NH-covered TiN(111) with one group on every site that the next nitrogen layer would occupy, reaction Mo(CO)6 → Mo(CO)5* + CO, 0.93 nm² supercell; r2SCAN+rVV10; Bader charge of the reacting N atom at the transition state -1.45 e; Bader charge of the reacting H atom at the transition state 0.36 e; Bader charge of the reacting Mo atom at the transition state 1.34 e; Bader charge of the reacting C atom at the transition state 1.12 e
non-crystalline Si₃N₄ with 4.3 surface NH₂ and 4.3 surface NH per square nanometer, reaction N-H* + MoCp2H2 → N-MoH(C5H5)2* + H2 (MoCp2H2 = bis(cyclopentadienyl)dihydridomolybdenum) at a full inhibitor layer of acetic acid (bound by AcOH + NH2* → C2H3O2* + NH3; 4.3 per nm²), 1.16 nm² supercell; r2SCAN+rVV10 (remark: a spectator ligand has slipped on or left its metal; an unconfirmed saddle; one patch of a glass that a learned potential made; the slab has a lower form); Bader charge of the reacting N atom at the transition state -2.07 e; Bader charge of the reacting Mo atom at the transition state 1.53 e
clean Ru(0001), reaction [C6H5N]H* + Rh(acac)3 → [C6H5N]Rh(acac)2* + Hacac (Rh(acac)3 = tris(acetylacetonato)rhodium) at a full inhibitor layer of aniline (bound by aniline → C6H6N* + ½ H2; 1.9 per nm²), 1.57 nm² supercell; r2SCAN+rVV10; Bader charge of the reacting N atom at the transition state -1.07 e; Bader charge of the reacting H atom at the transition state 0.64 e; Bader charge of the reacting Rh atom at the transition state 1.38 e; Bader charge of the reacting O atom at the transition state -1.20 e
aminated m-HfO₂(001) with 3.8 bridging NH₂/nm² and 3.8 bridging OH/nm², reaction N-H* + MoO2Cl2 → N-MoO2Cl* + HCl at a full inhibitor layer of aniline (bound by aniline + NH2* → C6H6N* + NH3; 3.8 per nm²), less one molecule per cell,, 1.06 nm² supercell; r2SCAN+rVV10 (remark: an unconfirmed saddle; the slab has a lower form); Bader charge of the reacting N atom at the transition state -1.48 e; Bader charge of the reacting H atom at the transition state 0.37 e; Bader charge of the reacting Mo atom at the transition state 2.64 e; Bader charge of the reacting Cl atom at the transition state -0.47 e
clean Mo(110), reaction Mo(MeCp)(CO)2(NO) → O* + C8H7MoNO2* (Mo(MeCp)(CO)2(NO) = dicarbonyl(methylcyclopentadienyl)(nitrosyl)molybdenum) at a full inhibitor layer of aniline (bound by aniline → C6H6N* + ½ H2; 2.6 per nm²), 1.54 nm² supercell; r2SCAN+rVV10 (remark: other bonds change too; the inhibitors move aside, over an unknown barrier); Bader charge of the reacting N atom at the transition state -0.89 e; Bader charge of the reacting O atom at the transition state -0.85 e
bare W(110), reaction [C6H5N]H* + HfCp(OMe)3 → [C6H5N]Hf(C5H5)(OMe)2* + MeOH (HfCp(OMe)3 = (cyclopentadienyl)trimethoxohafnium) at a full inhibitor layer of aniline (bound by aniline → C6H6N* + ½ H2; 2.7 per nm²), 1.48 nm² cell; r2SCAN+rVV10; Bader charge of the reacting N atom at the transition state -1.36 e; Bader charge of the reacting H atom at the transition state 0.58 e; Bader charge of the reacting Hf atom at the transition state 2.52 e; Bader charge of the reacting O atom at the transition state -1.23 e
AlN(0001), with NH2 on three in four of the top Al atoms and NH3 on the rest, carrying the product of RuCpEt(CO)2 → Ru(C5H5)Et(CO)* + CO, reaction Ru(C5H5)Et(CO)* + H2 → Ru(C5H5)Et(CO)(H2) (which leaves the surface, with the co-reactant's H-H bond parted), 1.00 nm² cell; r2SCAN+rVV10 (remark: the polar slab has an unscreened field; the precursor's own reaction is doubtful); Bader charge of the reacting N atom at the transition state -1.52 e; Bader charge of the reacting Ru atom at the transition state 0.77 e
amorphous Si₂N₂O (1.7 NH₂/nm², 3.4 OH/nm², 3.4 NH/nm²), reaction N-H* + Hf(MeCp)2Me(OMe) → N-Hf(MeCp)2Me* + MeOH (Hf(MeCp)2Me(OMe) = methoxo(methyl)bis(methylcyclopentadienyl)hafnium), 1.18 nm² supercell; r2SCAN+rVV10 (remark: one patch of a glass that a learned potential made; the slab has a lower form); Bader charge of the reacting N atom at the transition state -1.73 e; Bader charge of the reacting H atom at the transition state 0.57 e; Bader charge of the reacting Hf atom at the transition state 2.25 e; Bader charge of the reacting O atom at the transition state -1.22 e